DFT results

Crystal, System, Functional, Remark, ΔE_rxn (separated reactants → adsorbed products) [eV], "Overall reaction energy, separated reactants to separated products [eV]", Reaction energy for desorption of the gaseous product [eV]
β-Si₃N₄(0001) with 6.0 × 10¹⁴ cm⁻² OH and 6.0 × 10¹⁴ cm⁻² NH, "reaction O-H* + HfCp2Cl2 → O-Hf(C5H5)Cl2* + CpH (HfCp2Cl2 = dichlorobis(cyclopentadienyl)hafnium), cell footprint 1.50 nm²", optB88-vdW//r2SCAN+rVV10, not checked against measurements; the slab has a lower form, -0.86, -0.69, 0.17